the Ru (101̄2) GB with interstitial C (site 1) and a host vacancy (loose site) was studied in r2SCAN, where its grain boundary excess volume equals 1.22 Å and its specific resistance equals 0.965 fΩ m². Within r2SCAN, a Σ3(111) grain boundary in Ir with P for its roomy atom, in a 2-fold cell is found to have a grain boundary excess volume of 1.14 Å and a specific resistance of 0.636 fΩ m². Within r2SCAN, a (101̄4) grain boundary in ruthenium with oxygen occupying interstice 1 and replacing the host atom at the compressed site is found to have a grain boundary excess volume of 0.730 Å and a specific resistance of 0.894 fΩ m². the Rh Σ5(210) grain boundary with substitutional N at the tight site was studied in r2SCAN, where its grain boundary excess volume equals 0.555 Å and its specific resistance equals 0.458 fΩ m². the Ru (101̄4) GB + 2 N (interstitial, sites 1 and 3) was studied in r2SCAN, where its grain boundary excess volume equals 0.474 Å and its specific resistance equals 0.746 fΩ m². a Σ19(116) grain boundary in Mo was studied in r2SCAN, where its grain boundary excess volume equals 0.320 Å and its specific resistance equals 0.824 fΩ m². Within r2SCAN, a Σ13(510) grain boundary in Mo with O at interstitial sites 1 and 3 is found to have a grain boundary excess volume of 0.757 Å and a specific resistance of 1.395 fΩ m². the Cl-decorated Σ3(112) GB in W (interstitial position 1) was studied in r2SCAN, where its grain boundary excess volume equals 1.42 Å and its specific resistance equals 2.218 fΩ m².